When the transition state for diffusion of H into the Si-terminated C49-TiSi2(021) surface (axes a < c < b, the most weakly bound atom of an adsorbed layer of 9.8 H atoms/nm² (8 per cell), with the others left on the surface, between its most stable site up to 2.37 Å deep and that 2.37 to 4.73 Å deep) is calculated with rev-vdW-DF2 (remark: the real surface would probably be partly covered by its own adatoms; the saddle leads to a state with another adatom moved), the maximum host displacement Δr_max due to all H atoms in the cell is 0.36 Å and the host deformation energy E_def (per cell, all H atoms combined) is 1.02 eV.